Calculated properties

La$_2$Ni$_7$Al$_3$ (1 0 $\bar{1}$) (P2/m) (spin-unpolarized) was studied in DFT (r2SCAN), where its surface energy equals 1.47 J/m2.

Within DFT (r2SCAN), the (101) surface of RaAcS2 (I41/amd) is found to have a surface energy of 0.58 J/m2.

MoNi$_{10}$B$_3$ (3 1 1) (Fm$\bar{3}$m) (spin-unpolarized) was studied in DFT (r2SCAN), where its surface energy equals 2.63 J/m2.

Within DFT-PBEsol, HfZr$_2$TiC$_2$N$_2$ (1 0 0) (Cmmm) is found to have a surface energy of 1.65 J/m2.

ordered Ta$_{0.5}$Nb$_{0.5}$ (1 1 0) (P4/nmm) was studied in DFT (r2SCAN), where its surface energy equals 2.38 J/m2.

Rh$_2$TiSn (1 1 0) (Fm$\bar{3}$m) was studied in DFT (r2SCAN), where its surface energy equals 1.25 J/m2.

Within DFT (r2SCAN), Cu$_2$SiS$_3$ (0 1 0) (Cmc2$_1$) is found to have a surface energy of 0.19 J/m2.

BiIrS (2 1 0) (P2$_1$3) was studied in DFT (r2SCAN), where its surface energy equals 0.99 J/m2.

The (2 0 $\bar{1}$) surface plane of Li$_{11}$Nb$_3$WO$_{15}$(O$_2$) (Cm) was studied in DFT (r2SCAN), where its surface energy equals 0.63 J/m2.

Within DFT (r2SCAN), BaAgP (11$\bar{2}$4) (P6$_3$/mmc) is found to have a surface energy of 0.70 J/m2.

Sc$_2$ZrRe$_3$Os$_2$ (13$\bar{4}$1) (R$\bar{3}$m) was studied in DFT (r2SCAN), where its surface energy equals 2.72 J/m2.

The (0001) surface of Na6SrTh6F30 (R-3) was studied in r2SCAN+rVV10, where its surface energy equals 0.72 J/m2.